PdGe2 [Pnnm] | DFT-r2SCAN | shear modulus 47 GPa | Young's modulus (Y) 125 GPa